Computed values

compound & space group & theory & remark & net moment [μB per atom] \\
\hline
Mo2 Ti1 & P$\bar{3}$m1, #164 & revTPSS & - & 0.0 \\
vaterite-type YBO3 & C2/c & hybrid DFT (HSE06) & - & 0.0 \\
Cu3 O2 & Cmmm, #65 & hybrid DFT (HSE06) & - & 0.0 \\
Al1 Nb6 Sn1 & Pm$\bar{3}$, #200 & DFT (r2SCAN) & the magnetic order is undecided & 0.2 \\